First-principles data

Task: estimate the r2SCAN+rVV10 result for TlTe (I4/mcm, #140).
Answer: unscreened free-carrier plasma energy ħω_p 2.43 eV, smallest eigenvalue of the unscreened plasma frequency tensor 1.27 eV, lowest plasmon excitation energy 12.12 eV, solar absorptance of an opaque sample 49 %, luminous transmittance T<sub>lum</sub> for a 10 nm thin film 23 % and hyperbolic bandwidth 0.37 eV

Task: estimate the DFT-r2SCAN result for cubic Co<sub>3</sub>Se<sub>4</sub>.
Answer: principal component of the electric field gradient at the selenium site 1.80 ×10²¹ V/m² and electric field gradient asymmetry η at the selenium nucleus 0.00

Task: estimate the r2SCAN+rVV10 result for PrGdCl3 (C2/m) (remark: 4f levels left out).
Answer: energy above the hull (EAH) 0.0 meV/atom, volumetric mass density 4.83 g/cm^3 and total magnetic moment without the Pr 4f contribution 0.00 μB per formula unit

Q: What does DFT-r2SCAN give for Hf<sub>2</sub>Ti<sub>4</sub>Ge<sub>3</sub>C<sub>3</sub> (C2/c, #15)?
A: The band center ε_4p − E<sub>F</sub> of occupied Ge states is -3.25 eV, the 2p-projected electron count per C site in the occupied bands is 3.3 and the band center ε_2p − E<sub>F</sub> of occupied C states is -3.71 eV.

Task: estimate the DFT-r2SCAN result for Sr5Nb5O17 (Pnnm).
Answer: CIELAB lightness L* 40, CIELAB red-green coordinate a* -1, b* (CIELAB color) -6 and C* value in CIELAB color space 6

Task: estimate the DFT-HSE06 result for MnCaP4O12 (C2/c).
Answer: theoretical electronic band gap 6.00 eV

Task: estimate the DFT-r2SCAN result for LiCo<sub>2</sub>Ge (Fm-3m, #225).
Answer: modulus of rigidity 105 GPa, Young's modulus 249 GPa, transverse contraction ratio 0.18, volumetric mass density 7.61 g/cm^3, bulk modulus (K) 131 GPa and universal elastic anisotropy (A<sub>U</sub>) 0.34

Task: estimate the r2SCAN shifted to the HSE06 gap result for Cu<sub>2</sub>HfTe<sub>2</sub>Se (C2/m, #12).
Answer: static index of refraction (electronic only) 3.47, electronic part of the relative permittivity (ε<sub>el</sub>) 12.0, real part of the complex refractive index at 589 nm 3.49, long-wavelength Δn 0.641, birefringence (λ = 589 nm) 0.810 and photon energy at which the direct absorption coefficient reaches 1 μm⁻¹ 0.82 eV

Task: estimate the DFT-HSE06 result for Fr<sub>2</sub>Np<sub>2</sub>O<sub>7</sub> (C2/m, #12).
Answer: maximum absolute site-projected moment within Np spheres 0.85 μ_B

Q: What does r2SCAN+rVV10 shifted to the HSE06 gap give for ZnInAlTe3Se (P1)?
A: The static index of refraction (electronic only) is 2.78, the electronic part of the relative permittivity (ε<sub>el</sub>) is 7.74, the real part of the complex refractive index at 589 nm is 3.22, the long-wavelength Δn is 0.117, the birefringence (λ = 589 nm) is 0.373 and the photon energy at which the direct absorption coefficient reaches 1 μm⁻¹ is 2.17 eV.

Q: What does r2SCAN+rVV10 give for Sr<sub>2</sub>N (P-3m1, #164)?
A: The modulus of the nitrogen nuclear quadrupole coupling e²Qq/h is 0.386 MHz and the highest NQR transition frequency for N is 0.289 MHz.

Q: What does r2SCAN+rVV10 give for Cs2NbI4Cl2 (I4/mmm)?
A: The effective mass of electrons in the (001) plane is 2.8 m_e and the electron effective mass along [001] is 2.0 m_e.